{"formula": "CGeSi3", "sg": "No. 12", "case": "under an applied pressure of 16 GPa", "xc": "DFT (PBEsol)", "longest center-to-vertex distance in the Ge coordination polyhedron [Å]": 1.969, "ΔV/V_0 [%]": -14.41}